Computed values

Y2Pt5Ga (I4mm, tetragonal) | r2SCAN meta-GGA | states at the Fermi level per eV per atom of its element (Y 4d) 0.21 | states at the Fermi level per eV per atom of its element (Pt 5d) 0.17 | states at the Fermi level per eV per atom of its element (Ga 4s) 0.13 | states at the Fermi level per eV per atom of its element (Ga 4p) 0.33
La4Te3 (I-43d, cubic) | r2SCAN+rVV10 | states at the Fermi level per eV per atom of its element (La 5d) 0.45 | states at the Fermi level per eV per atom of its element (La 4f) 0.061 | states at the Fermi level per eV per atom of its element (Te 5s) 0.004 | states at the Fermi level per eV per atom of its element (Te 5p) 0.036
Zr4VZn3 (P4/mmm, tetragonal) | r2SCAN meta-GGA | states at the Fermi level per eV per atom of its element (Zr 4d) 0.36 | states at the Fermi level per eV per atom of its element (V 3d) 0.38 | states at the Fermi level per eV per atom of its element (Zn 3d) 0.005
Ag7Al3 (C2/m, monoclinic) | r2SCAN meta-GGA | states at the Fermi level per eV per atom of its element (Ag 4d) 0.048 | states at the Fermi level per eV per atom of its element (Al 3p) 0.45
Mg2NiAg (P4/mmm, tetragonal) | r2SCAN meta-GGA | states at the Fermi level per eV per atom of its element (Ni 3d) 0.40 | states at the Fermi level per eV per atom of its element (Ag 4d) 0.030
CuNiCo4S8 (F-43m) | r2SCAN meta-GGA | states at the Fermi level per eV per atom of its element (Cu 3d) 0.21 | states at the Fermi level per eV per atom of its element (Ni 3d) 1.21 | states at the Fermi level per eV per atom of its element (Co 3d) 0.42 | states at the Fermi level per eV per atom of its element (S 3p) 0.31
MoFeIr2 (I4/mmm) | r2SCAN meta-GGA | states at the Fermi level per eV per atom of its element (Mo 4d) 0.56 | states at the Fermi level per eV per atom of its element (Fe 3d) 0.62 | states at the Fermi level per eV per atom of its element (Ir 5d) 0.48
Ca2Ga5Sn (Cmcm) | r2SCAN meta-GGA | states at the Fermi level per eV per atom of its element (Ca 3d) 0.27 | states at the Fermi level per eV per atom of its element (Ga 4s) 0.064 | states at the Fermi level per eV per atom of its element (Ga 4p) 0.23 | states at the Fermi level per eV per atom of its element (Sn 5s) 0.047 | states at the Fermi level per eV per atom of its element (Sn 5p) 0.28
Zr2Zn16Al (R3m, rhombohedral) | r2SCAN meta-GGA | states at the Fermi level per eV per atom of its element (Zr 4d) 1.03 | states at the Fermi level per eV per atom of its element (Zn 3d) 0.006 | states at the Fermi level per eV per atom of its element (Al 3p) 0.17
Y2MgIr2 (C2/c) | r2SCAN meta-GGA | states at the Fermi level per eV per atom of its element (Y 4d) 0.39 | states at the Fermi level per eV per atom of its element (Ir 5d) 0.27
V2CrMn (F-43m, cubic) | r2SCAN meta-GGA | states at the Fermi level per eV per atom of its element (V 3d) 0.74 | states at the Fermi level per eV per atom of its element (Cr 3d) 0.61 | states at the Fermi level per eV per atom of its element (Mn 3d) 0.29
ScMgRh2 (P4/mmm, tetragonal) | r2SCAN meta-GGA | states at the Fermi level per eV per atom of its element (Sc 3d) 0.25 | states at the Fermi level per eV per atom of its element (Rh 4d) 0.35
La5Ir2Pt2 (Cmce, orthorhombic) | r2SCAN meta-GGA | states at the Fermi level per eV per atom of its element (La 5d) 0.60 | states at the Fermi level per eV per atom of its element (La 4f) 0.063 | states at the Fermi level per eV per atom of its element (Ir 5d) 0.14 | states at the Fermi level per eV per atom of its element (Pt 5d) 0.091
Ta3Zn4 (I4/mmm, tetragonal) | r2SCAN meta-GGA | states at the Fermi level per eV per atom of its element (Ta 5d) 0.69 | states at the Fermi level per eV per atom of its element (Zn 3d) 0.009
Sr2CuAg (Amm2) | r2SCAN meta-GGA | states at the Fermi level per eV per atom of its element (Sr 4d) 0.69 | states at the Fermi level per eV per atom of its element (Cu 3d) 0.055 | states at the Fermi level per eV per atom of its element (Ag 4d) 0.032
Hf2CuSi4 (Cmcm, orthorhombic) | r2SCAN meta-GGA | states at the Fermi level per eV per atom of its element (Hf 5d) 0.43 | states at the Fermi level per eV per atom of its element (Cu 3d) 0.094 | states at the Fermi level per eV per atom of its element (Si 3p) 0.16
V4Ga3Al (Pm, monoclinic) | r2SCAN meta-GGA | states at the Fermi level per eV per atom of its element (V 3d) 0.55 | states at the Fermi level per eV per atom of its element (Ga 4s) 0.018 | states at the Fermi level per eV per atom of its element (Ga 4p) 0.086 | states at the Fermi level per eV per atom of its element (Al 3p) 0.090
B2 TmTl | r2SCAN meta-GGA | states at the Fermi level per eV per atom of its element (Tm 5d) 1.03 | states at the Fermi level per eV per atom of its element (Tl 6s) 0.057 | states at the Fermi level per eV per atom of its element (Tl 6p) 0.28
BaCa2Ir (Cmcm, orthorhombic) | r2SCAN+rVV10 | states at the Fermi level per eV per atom of its element (Ba 5d) 0.79 | states at the Fermi level per eV per atom of its element (Ca 3d) 0.30 | states at the Fermi level per eV per atom of its element (Ir 5d) 0.27
LaHf2Ir2 (I4/mmm, tetragonal) | r2SCAN meta-GGA | states at the Fermi level per eV per atom of its element (La 5d) 1.19 | states at the Fermi level per eV per atom of its element (La 4f) 0.086 | states at the Fermi level per eV per atom of its element (Hf 5d) 0.92 | states at the Fermi level per eV per atom of its element (Ir 5d) 0.25
MgNi6In8 (R-3, rhombohedral) | r2SCAN meta-GGA | states at the Fermi level per eV per atom of its element (Ni 3d) 0.38 | states at the Fermi level per eV per atom of its element (In 5s) 0.040 | states at the Fermi level per eV per atom of its element (In 5p) 0.24
Hf6RhTe2 (P-62m, hexagonal) | r2SCAN meta-GGA | states at the Fermi level per eV per atom of its element (Hf 5d) 0.63 | states at the Fermi level per eV per atom of its element (Rh 4d) 0.23 | states at the Fermi level per eV per atom of its element (Te 5s) 0.012 | states at the Fermi level per eV per atom of its element (Te 5p) 0.039
MnAlTe4 (P2/m, monoclinic) | r2SCAN+rVV10 | states at the Fermi level per eV per atom of its element (Mn 3d) 0.13 | states at the Fermi level per eV per atom of its element (Al 3p) 0.058 | states at the Fermi level per eV per atom of its element (Te 5s) 0.006 | states at the Fermi level per eV per atom of its element (Te 5p) 0.55
VS2 (R-3m) | r2SCAN+rVV10 | states at the Fermi level per eV per atom of its element (V 3d) 0.40 | states at the Fermi level per eV per atom of its element (S 3p) 0.048